DFT results

Q: What does PBEsol ΔSCF on r2SCAN+rVV10 geometries give for a surface Ru atom (bonded to 9 Ru, and to O of the adsorbate; 1.2 Å below the adsorbate-free surface's top heavy atom) beside the adsorbed product of the step H2O → OH* + H* (H2O dissociates at a bond to H) on Ru(0001), with a quarter layer of O in hcp hollows (2×2) (coverage 0.99 per nm²) (remark: the product may have lower forms)?
A: The core-level Ru 3d5/2 binding energy (from the Fermi level, calibrated to one measured line) is 279.81 eV and the core-level Ru 3d5/2 binding-energy shift (relative to the substrate's own line) is -0.19 eV.

Task: estimate the PBEsol ΔSCF on r2SCAN+rVV10 geometries result for a surface Ru atom (bonded to 6 Al and 4 Ru, and to C and S of the adsorbate; 0.2 Å above the adsorbate-free surface's top heavy atom) beside reacted thiophene (rearranged) on bare RuAl(110) (coverage 1.00 per nm²) (remark: its lab check passed, but had no case like this; its calibration, in a metal, may not carry over; other products may be lower).
Answer: core-level Ru 3d5/2 binding energy (from the Fermi level, calibrated to one measured line) 279.28 eV

Task: estimate the PBEsol ΔSCF on r2SCAN+rVV10 geometries result for a Ru atom (in C5H5Ru; bonded to 5 C, and to 4 W of the surface) of the adsorbed product of the step RuCp2 → Ru(C5H5)* + C5H5* on clean W(110) (surface coverage 0.88 nm⁻²) (remark: its lab check passed, but had no case like this; its calibration, in a metal, may not carry over; the product may have lower forms; less sure for a transition metal in a compound).
Answer: core-level Ru 3d5/2 binding energy (from the Fermi level, calibrated to one measured line) 279.58 eV

Q: What does PBEsol ΔSCF on r2SCAN+rVV10 geometries give for a Ru atom (in C5H5Ru; bonded to 5 C, and to 2 O of the surface) of the adsorbed product of the step O-H* + RuCp2 → O-Ru(C5H5)* + CpH on silanol-terminated SiO2 (α-cristobalite, (101) face) with 4.9 single ≡Si–OH sites per nm² (surface coverage 0.61 nm⁻²) (remark: its lab check passed, but had no case like this; its calibration, in a metal, may not carry over; the product may have lower forms; less sure for a transition metal in a compound)?
A: The core-level Ru 3d5/2 binding energy (from the vacuum level of the adsorbate-free surface, calibrated to one measured line) is 286.29 eV.